At the hybrid DFT (HSE06) level, an O vacancy with added H near the interface of monoclinic HfO2(001) on amorphous SiO2 (at a depth of 0.7 Å in monoclinic HfO2 from interface 1) (remark: one site in one model; a metastable level; the passivant doesn't stay bonded at the defect; a nearby site is lower; a lower state of another sort isn't counted; its depth differs with its charge; this method missed its lab check) shows a transition level above valence band of monoclinic HfO2 (+2/+1) of 1.41 eV.